First-principles data

With LAK on r2SCAN geometries, we obtain for an In atom (with a share of the trapped electrons; neighbours O at 2.16, 2.16, 2.26 and 2.54 Å; nearest metal Ga at 2.67 Å; 1.78 Å from the defect) at an O vacancy holding one H (charge -1; as H on metal; the missing O was bonded to 1 In and 2 Ga; nearest metals In at 1.8 Å, Ga at 1.8 Å, Ga at 2.4 Å, Zn at 2.8 Å and In at 2.9 Å) in amorphous oxide with a metal composition of In:Ga:Zn = 2:3:1 (remark: such values missed their lab check, which had only other elements; a learned potential made the glass; metals trap two of the electrons, and in HSE06 such forms are almost never as stable as charge +1) a C_Q(¹¹⁵In) of -403 MHz and an asymmetry parameter η of the electric field gradient tensor of 0.35. Calculations on an In atom (bonded to 6 O; 3.09 Å from the defect) at interstitial H (charge +1; as a hydroxyl; nearest metals Ga at 2.4 Å, In at 2.6 Å, In at 2.7 Å, In at 2.9 Å and In at 3.1 Å) in amorphous In-Ga oxide (In:Ga = 3:1) with HSE06 on r2SCAN geometries (remark: such values missed their lab check, which had only other elements; a learned potential made the glass) yield a C_Q(¹¹⁵In) of -172 MHz.